Simulation summary

Q: What does r2SCAN+rVV10 give for Rb5CoTeO2 in P4/mmm?
A: The largest spin moment on one atom is 1.766 μB.

Q: What does LDA give for PdAu3Cu4Sn4 in I4mm, #107 (remark: doubtful: it includes the strain energy of another functional's geometry)?
A: The energy of mixing from PdCuSn and AuCuSn in the P4/nmm structure is 0.811 meV/atom.

Q: What does vdW-DF-cx give for Be2SeTe in I-42d, #122 (remark: doubtful: it includes the strain energy of another functional's geometry)?
A: The formation energy is -0.60 eV per atom.

Task: estimate the GGA-PBEsol result for gallium replacing aluminum (GaAl) in Pt4Pd3Al in C2/m, #12 (site fraction 1/4).
Answer: substitution energy 0.97 eV

Q: What does GGA-PBEsol give for a (1 1 0)-oriented surface of FeCo2Pt in P4mm, #99 (7.4-Å-thick slab)?
A: The surface energy is 2.63 J/m².

Task: estimate the HISS+SOC result for a (1 1 0)-oriented surface of CaYPt2 in P4/mmm, #123 (12.2-Å-thick slab) (remark: doubtful: it includes the strain energy of another functional's geometry).
Answer: surface energy 0.99 J/m²

Task: estimate the r2SCAN+rVV10 result for vanadium replacing manganese in MnIr7 in I4/mmm, #139 (site fraction 1/4).
Answer: substitution energy -1.17 eV

Task: estimate the r²SCAN result for La4FeNiO8 in C2/m (remark: doubtful: it includes the strain energy of another functional's geometry).
Answer: formation energy -2.99 eV per atom

Task: estimate the HSE result for ZrRh5Si in P4/mmm, #123.
Answer: density of states within about 0.4 eV of the Fermi level 0.534 states/eV per atom

Q: What does rVV10 give for Sn2Ge3SeTe4 in Cm, #8?
A: The calculated widest gap near the Fermi level is 0.476 eV and the calculated gap between filled and empty levels is 0.476 eV.

Task: estimate the PBEsol+DMFT result for gold replacing nickel (AuNi) in FePt2Ni in P4/mmm, #123 (site fraction 1/8).
Answer: largest lasting moment of a d shell in the paramagnet 2.785 μB and largest instantaneous moment of a d shell 2.950 μB

Q: What does HSE give for a (1 0 0)-oriented surface of BiInSe3 in Pnma, #62 (9.8-Å-thick slab)?
A: The mean distance to the nearest neighbour is 2.689 Å, the distance between the film's outermost nuclei is 13.05 Å and the shortest distance between two atoms is 2.569 Å.

Q: What does r²SCAN give for neutral interstitial oxygen (O_{i}) in RaMn2O3 in C2/m, #12 (calculated in a cell of 36 atoms)?
A: The net spin moment of the cell is 0.000 μB and the largest spin moment on one atom is 4.171 μB.

Task: estimate the GGA-PBEsol result for a (1 0 0)-oriented surface of GdFe2B2 in I4/mmm, #139 (5.4-Å-thick slab).
Answer: net magnetic moment 1.90 μB per atom

Q: What does r²SCAN give for the (110) surface of Ba3Ca in P4/mmm (13.5 Å film)?
A: The surface energy is 0.35 J/m².

Q: What does PET-OMat-S+D3(BJ) (machine-learned potential) give for Sb4TeSe5 in Cm, #8?
A: The volume is 27.4 Å³ per atom.

Task: estimate the MS-PBEl result for iridium replacing platinum (IrPt) in Pt2AgSe4 in I4_1/amd, #141 (site fraction 1/8) (remark: doubtful: it includes the strain energy of another functional's geometry).
Answer: substitution energy -0.20 eV

Task: estimate the WC result for a (0 0 1)-oriented surface of Ba4Bi2S in C2/m, #12 (8.4-Å-thick slab).
Answer: electron affinity 1.67 eV

Task: estimate the GGA-PBEsol result for a (1 0 0)-oriented surface of NbZnGa in P4/nmm, #129 (9.2-Å-thick slab).
Answer: work function 4.45 eV

Q: What does HISS give for a (010) film of NbW (about 11 Å thick ({100} on the underlying cubic axes), with Re for the outermost W)?
A: The calculated band gap is 0.00 eV.

Task: estimate the GGA-PBEsol result for a (0 1 0)-oriented surface of Al5As3Sb2 in Cm, #8 (6.2-Å-thick slab).
Answer: ionization potential 5.16 eV

Q: What does r²SCAN give for Hf substituting for W in scheelite SrWO4 in I41/a (25% Hf)?
A: The net spin moment of the cell is 2 μB.

Q: What does HSE give for a (0 1 0)-oriented surface of YSc2Hf3N6 in C2/m, #12 (9.6-Å-thick slab)?
A: The work function is 2.62 eV.

Task: estimate the HSE result for AgAuGa2Se4 in I-4, #82.
Answer: calculated widest gap near the Fermi level 0.808 eV and calculated gap between filled and empty levels 0.808 eV

Q: What does GGA-PBEsol give for a (100) surface slab of V2MoAu (thickness: approx. 9 Å, indexing: ordered cell, substitution: Cu for outermost Au)?
A: The net magnetic moment is 0.24 μB per atom.

Task: estimate the HSE result for the (110) surface of Ru3RhAl4 in P4/mmm (6.3 Å film).
Answer: work function 4.81 eV

Task: estimate the r²SCAN result for InGaBAs3 in Imm2, #44.
Answer: lattice constant a 3.847 Å, lattice constant b 3.847 Å and lattice constant c 17.19 Å

Q: What does r²SCAN give for carbon replacing oxygen (CO) in CdIn2O4 in I4_1/amd, #141 (site fraction 1/16)?
A: The net spin moment of the cell is 1.999 μB and the largest spin moment on one atom is 0.735 μB.

Q: What does r2SCAN+SOC give for a neutral aluminum-on-copper antisite defect (AlCu) in HfZrPd2Cu2Al2 in P-4m2, #115 (32-atom host supercell, chemical potentials taken from the elemental phases) (remark: doubtful: it includes the strain energy of another functional's geometry)?
A: The formation energy is -0.04 eV.

Q: What does r2SCAN+SOC give for a (1 0 0)-oriented surface of In2AlAs2Sb in I-4m2, #119 (4.3-Å-thick slab)?
A: The ionization potential is 4.97 eV.

Task: estimate the AM05 result for the (11-20) surface of FeCoPt in P-6m2 (4.1 Å film).
Answer: density of states within about 0.2 eV of the Fermi level 0.966 states/eV per atom, spin polarisation near the Fermi level -68.30 % and largest spin moment on one atom 3.055 μB

Q: What does MACE-MPA-0 (machine-learned potential) give for a (11-20)-oriented surface of NaYSSe in R3m, #160 (8.0-Å-thick slab)?
A: The surface energy is 0.70 J/m².